DFT results

Calculations on Zr2STe2Se in Cm, no. 8 with HSE06+D3(BJ) (remark: doubtful: it includes the strain energy of another functional's geometry) yield a Zr2SSe3–Zr2STe3 mixing energy (Cm endmembers as reference) of -1.782 meV/atom.

Calculations on 1T-platinum disulphide in P-3m1, no. 164 (under +0.75% shear between [1-100] and [0001]) with HSE06+D3 yield a calculated direct gap Eg,dir of 1.670 eV, an E(ε) − E(0) of 0.072 meV/atom and a shear stress σs of 0.166 GPa.